DFT results

1. Lu4BiO4I (Cmmm): optB86b-vdW formation energy -2.8 eV per atom
2. NaPt6Zn4In (No. 123): r²SCAN formation energy -0.6 eV per atom
3. LiMgVF7 (Imma): r2SCAN+U formation energy -3.3 eV per atom
4. CsNaFe2O4 (Pc): r²SCAN formation energy -1.7 eV per atom
5. RuReO4 (No. 7): r²SCAN formation energy -1.4 eV per atom
6. LaAuPb (No. 194): r²SCAN formation energy -0.8 eV per atom
7. U2Ni12P7 (No. 174): r²SCAN formation energy -0.7 eV per atom
8. YRh2Si2 (No. 69), no spin: GGA-PBE formation energy -0.9 eV per atom
9. YTh2HO5 (No. 156): r²SCAN formation energy -3.6 eV per atom
10. NbVF6 (No. 139): r2SCAN+U formation energy -3.2 eV per atom
11. La2Cu2O5 (No. 15): r²SCAN formation energy -2.4 eV per atom
12. Cd2UF8 (I-42m): r2SCAN+U formation energy -3.2 eV per atom
13. rhombohedral CsGeCl3: rev-vdW-DF2 formation energy -1.5 eV per atom
14. LiCuFe2O4 (No. 6): r2SCAN+U formation energy -1.5 eV per atom
15. LaTh2SiN5 (No. 140): r²SCAN formation energy -1.7 eV per atom
16. CsMgPdF5 (Imma): r²SCAN formation energy -2.8 eV per atom